reaction Ru(dmbd)(CO)3* → Ru(dmbd)(CO)2* + CO* on Ru(0001) precovered with 5.0 O per nm², 1.59 nm² cell, dmbd: 2,3-dimethylbutadiene / harmonic transition-state theory on rev-vdW-DF2 (remark: this method missed its lab check on clean surfaces' barriers; may be too fast, as any rise to the separated fragments isn't counted) / log10 of the forward rate constant in s⁻¹ (200 °C) 11.9 / log10 of the forward rate constant in s⁻¹ (300 °C) 12.1 / log10 of the forward rate constant in s⁻¹ (400 °C) 12.3 / log10 of the reaction probability per collision from the gas (300 °C, if the layer doesn't block it) 0.0
SiN(CH3)2* dissociation to N(CH3)2* + Si* at the (111) surface of molybdenum / harmonic transition-state theory on RPBE//rev-vdW-DF2 / log10 of the forward rate constant in s⁻¹ (200 °C) 10.8 / log10 of the forward rate constant in s⁻¹ (300 °C) 11.3 / log10 of the forward rate constant in s⁻¹ (400 °C) 11.6 / log10 of the backward rate constant in s⁻¹ (300 °C, per site at unit coverages) 8.6
the reaction NH3* → NH2* + H* on Ir(111) precovered with 1.2 (MeCp) per nm², 1.61 nm² cell / harmonic transition-state theory on RPBE//rev-vdW-DF2 / log10 of the forward rate constant in s⁻¹ (200 °C) 0.9 / log10 of the forward rate constant in s⁻¹ (300 °C) 2.9 / log10 of the forward rate constant in s⁻¹ (400 °C) 4.4 / log10 of the backward rate constant in s⁻¹ (300 °C, per site at unit coverages) 7.3
the reaction CH3NC(CH3)(O)NCH3* → Me-amd* + O* on Rh(111), Me-amd: N,N'-dimethylacetamidinate / harmonic transition-state theory on r2SCAN+rVV10//rev-vdW-DF2 (remark: the same calculation in rev-vdW-DF2 missed its lab check on barriers; the slab's lower magnetic state isn't used) / log10 of the forward rate constant in s⁻¹ (200 °C) 8.0 / log10 of the forward rate constant in s⁻¹ (300 °C) 9.0 / log10 of the forward rate constant in s⁻¹ (400 °C) 9.7 / log10 of the backward rate constant in s⁻¹ (300 °C, per site at unit coverages) -1.4
decomposition of C2H4* to CH2CH* + H* over Al/Ni-terminated NiAl(110) in the presence of coadsorbed Al(CH3) (6.4 nm⁻²), surface cell area 0.94 nm² / harmonic transition-state theory on optB88-vdW//rev-vdW-DF2 (remark: the same calculation in rev-vdW-DF2 missed its lab check on clean surfaces' barriers; the layer rearranges into a higher form than its reference, and a lower one may exist; only an estimate, as no saddle converged) / log10 of the forward rate constant in s⁻¹ (200 °C) -4.6 / log10 of the forward rate constant in s⁻¹ (300 °C) -1.9 / log10 of the forward rate constant in s⁻¹ (400 °C) -0.1 / log10 of the backward rate constant in s⁻¹ (300 °C, per site at unit coverages) 7.6 / log10 of the reaction probability per collision from the gas (300 °C, if the layer doesn't block it) -14.3
the reaction CuI* + H* → Cu* + HI* on Al-terminated θ-CuAl2(001) / harmonic transition-state theory on RPBE//rev-vdW-DF2 (remark: a lower path, on which other bonds change too, may exist; only an estimate, as no saddle converged) / log10 of the forward rate constant in s⁻¹ (200 °C, per site at unit coverages) -5.5 / log10 of the forward rate constant in s⁻¹ (300 °C, per site at unit coverages) -2.3 / log10 of the forward rate constant in s⁻¹ (400 °C, per site at unit coverages) 0.0
bond scission of adsorbed Nb(CH3)Cl2 that gives NbCl2* and CH3* on the Si-terminated (10-12) surface of NbSi2 / harmonic transition-state theory on rev-vdW-DF2 (remark: this method missed its lab check on barriers; the surface itself rearranges) / log10 of the forward rate constant in s⁻¹ (200 °C) 6.0 / log10 of the forward rate constant in s⁻¹ (300 °C) 7.3 / log10 of the forward rate constant in s⁻¹ (400 °C) 8.2 / log10 of the backward rate constant in s⁻¹ (300 °C, per site at unit coverages) 3.7